DFT results

the Sr8RhSi2O14(001) surface (C2) (top layer SrO, then O, from the bulk band edges) was studied in r2SCAN meta-GGA, where its VBM depth below vacuum equals 3.43 eV. the Ba3SrIrO6(02-21) surface (R-3c) (top layer O (out of BaSrO2), then Ba, Ir, Ba, O, O, BaSrO2 and O, from the bulk band edges) was studied in HSE06 hybrid DFT, where its VBM depth below vacuum equals 3.00 eV. Within r2SCAN meta-GGA, the CuNbO3(001) surface (P2_1/c) (top layer half a plane of Cu2O2, then 2 O, Nb, Nb, 2 O and Cu2O2, from the bulk band edges) is found to have a VBM depth below vacuum of 5.37 eV. the Rb2ZnH4(010) surface (Pnma) (top layer H, then Rb2ZnH2, from the bulk band edges) was studied in HSE06 hybrid DFT, where its VBM depth below vacuum equals 5.67 eV. Within HSE06 hybrid DFT, the YAgTe2(101) surface (P-42_1m) (top layer Te, then AgTe, from the bulk band edges) is found to have a VBM depth below vacuum of 5.43 eV. Within r2SCAN meta-GGA, the CuAlSeS(110) surface (Cc) (top layer Cu, then Se and Cu, from the bulk band edges) is found to have a VBM depth below vacuum of 5.21 eV. The (11-20) surface of Li4TaNb3O12 (R3) (ending in half a plane of O over half a plane of O and 2 O, from the bulk band edges) was studied in r2SCAN meta-GGA, where its VBM depth below vacuum equals 8.46 eV. Within r2SCAN+rVV10, the Bi3O2S3(116) surface (I4/mmm) (top layer Bi2S, then Bi, from the bulk band edges) is found to have a VBM depth below vacuum of 4.56 eV. The (001) facet of LuAP (LuAlO3) (top layer 2 O, then O, from the bulk band edges) was studied in r2SCAN meta-GGA, where its VBM depth below vacuum equals 6.87 eV. the BaCrF5(001) surface (P2_12_12_1) (top layer 2 F, then BaF, from the bulk band edges) was studied in r2SCAN+U, where its VBM depth below vacuum equals 6.08 eV. Within r2SCAN meta-GGA, the (130) surface of KY2CuS4 (Cmcm) (ending in half a plane of Cu over K, from the bulk band edges) is found to have a VBM depth below vacuum of 4.28 eV. The (110) surface of AgInSiSe4 (I-4) (ending in half a plane of Se over In, from the bulk band edges) was studied in r2SCAN+rVV10, where its VBM depth below vacuum equals 5.62 eV.